Calculated properties

Q: What does r2SCAN on r2SCAN+rVV10 geometries give for a surface Hf atom (bonded to 6 O, and to O of the adsorbate; 1.1 Å below the adsorbate-free surface's top heavy atom) beside the adsorbed product of the step O-H* + MoO2Cl2 → O-MoO2Cl* + HCl on hydroxylated (001) face of monoclinic-phase HfO<sub>2</sub> bearing 7.6 bridging OH groups per square nanometer (coverage 0.95 per nm²) (remark: the product may have lower forms)?
A: The ground-state Bader charge of Hf is 2.65 e and the q<sub>Bader</sub>(Hf) with the core hole (hole charge included) is 2.80 e.

Q: What does r2SCAN on r2SCAN+rVV10 geometries give for a Hf atom (in C4H12HfO4; bonded to 4 O, and to O of the surface) of reacted Hf(OMe)4 (split into C3H9HfO3 (on O) and CH3O (on Si)) on amorphous SiO<sub>2</sub> surface with F at an areal density of 4.1 atoms/nm² (coverage 0.69 per nm²) (remark: one small patch, and a learned potential made the glass; the surface is metastable, as it has a lower form; other products may be lower)?
A: The ground-state Bader charge of Hf is 2.57 e, the q<sub>Bader</sub>(Hf) with the core hole (hole charge included) is 2.73 e and the Bader electrons gained by the adsorbate upon core-hole creation (overestimates the charge transfer) is 0.21.

Task: estimate the r2SCAN on r2SCAN+rVV10 geometries result for a Hf atom (in C6H18HfN3; bonded to 3 N, and to 2 N of the surface) of the adsorbed product of the step N-H* + Hf(NMe2)4 → N-Hf(NMe2)3* + HNMe2 on amorphous Si<sub>3</sub>N<sub>4</sub> (NH<sub>2</sub>: 4.3 nm⁻², NH: 4.3 nm⁻²) (coverage 0.86 per nm²) (remark: one small patch, and a learned potential made the glass; the surface is metastable, as it has a lower form; the product may have lower forms).
Answer: ground-state Bader charge of Hf 2.39 e, q<sub>Bader</sub>(Hf) with the core hole (hole charge included) 2.39 e and Bader electrons gained by the adsorbate upon core-hole creation (overestimates the charge transfer) 0.36